Na2MnBr4 (space group No. 65) by r2SCAN+U => formation enthalpy -1.57 eV per atom